Calculated properties

[r2SCAN meta-GGA] Co2PdSe4 (cobalt palladium selenide) (space group P-1), P-1 order: volume = 18 Å³/atom
[HSE12s+SOC] Au5Al3 (space group Cmmm), on the lattice of Pt5Al3: calculated band gap = 0.0 eV
[HSE06 hybrid DFT] Bi2O3 (bismuth oxide) (space group P-421c): mean electron mass = 0.34 m_e
[r2SCAN meta-GGA] V3MoC4 (vanadium molybdenum carbide) (space group P4/mmm): density of states within about 0.4 eV of the Fermi level = 0.552 states/eV per atom